Computed values

Within PBEsol, trigonal Co₂IrSi₆ [P3̄m1, no. 164] is found to have a density of 6.598 g/cm³, a mean distance to the nearest neighbour of 2.297 Å, a lattice constant a of 3.830 Å, a lattice constant c of 9.483 Å and a mean distance from the Ir site to its 8 nearest neighbours of 2.442 Å.
trigonal YGaSb₂ [P3m1, no. 156] was studied in PBE, where its density equals 4.610 g/cm³, its mean distance to the nearest neighbour equals 2.787 Å, its lattice constant a equals 4.574 Å, its lattice constant c equals 7.994 Å and its mean distance from the Sb site to its 4 nearest neighbours equals 2.875 Å.
monoclinic Pb₃Si₃N₈ [Pm, no. 6] was studied in PBE, where its density equals 6.789 g/cm³, its mean distance to the nearest neighbour equals 1.865 Å, its lattice constant a equals 8.217 Å, its lattice constant b equals 3.195 Å, its lattice constant c equals 8.642 Å and its β of the conventional cell equals 118.1 °.
Measurements on unstrained LiCl (rock-salt, Fm-3m) find a density of 2.068 g/cm³ (298 K). rock-salt LiCl [Fm-3m] (-1% biaxial strain in the (110) plane) was studied in PBEsol, where its density equals 2.204 g/cm³, its mean distance to the nearest neighbour equals 2.505 Å, its shortest distance from Li to its first shell of neighbours equals 2.505 Å, its longest distance from Li to its first shell of neighbours equals 2.525 Å and its strain normal to the (110) plane equals 0.581 %.
Within r²SCAN, tetragonal LiSbS₂ [P4/mmm, no. 123] is found to have a density of 4.032 g/cm³, a mean distance to the nearest neighbour of 2.637 Å, a lattice constant a of 3.880 Å, a lattice constant c of 5.274 Å and a shortest distance from Li to another atom of 2.637 Å.
tetragonal ordered Na₀.₅Li₀.₅Au [P4/mmm, no. 123] (2 GPa) was studied in PBEsol, where its density equals 10.89 g/cm³ and its mean distance from the Na site to its 12 nearest neighbours equals 2.968 Å.
tetragonal Al₂ScLuO₆ [I4̄2m, no. 121] was studied in PBEsol, where its density equals 6.434 g/cm³, its mean distance to the nearest neighbour equals 1.927 Å, its lattice constant a equals 5.128 Å and its lattice constant c equals 7.261 Å.
rhombohedral ordered KTa₀.₅Nb₀.₅O₃ [R3m, no. 160] (6 GPa) was studied in PBEsol, where its density equals 6.034 g/cm³, its mean distance to the nearest neighbour equals 2.137 Å and its mean distance from the K site to its 3 nearest neighbours equals 2.792 Å.
Within rVV10, trigonal Sn₃ZrTe₈ [P3̄m1, no. 164] is found to have a density of 6.194 g/cm³, a mean distance to the nearest neighbour of 3.038 Å, a lattice constant a of 4.266 Å, a lattice constant c of 24.97 Å and a mean distance from the Te site to its 3 nearest neighbours of 3.046 Å.
tetragonal ZrSi₂N₄ [I4̄2d, no. 122] was studied in PBE, where its density equals 4.498 g/cm³, its mean distance to the nearest neighbour equals 1.803 Å, its lattice constant a equals 7.153 Å, its lattice constant c equals 5.870 Å and its mean distance from the Zr site to its 4 nearest neighbours equals 2.131 Å.
Within PBE, tetragonal ordered Cd₀.₈Zn₀.₂O [I4/mmm, no. 139] is found to have a density of 7.556 g/cm³, a mean distance to the nearest neighbour of 2.263 Å, a lattice constant a of 3.347 Å, a lattice constant c of 23.35 Å and a mean distance from the Cd site to its 6 nearest neighbours of 2.373 Å.
As measured, GaLaO3 (perovskite, Pnma) has a density of 7.208 g/cm³ (from unit-cell volume). Within PBE, tetragonal GaLaO₃ [I4/mcm, no. 140] is found to have a density of 7.047 g/cm³, a mean distance to the nearest neighbour of 2.092 Å, a lattice constant a of 5.527 Å, a lattice constant c of 7.919 Å and a mean distance from the Ga site to its 6 nearest neighbours of 1.995 Å.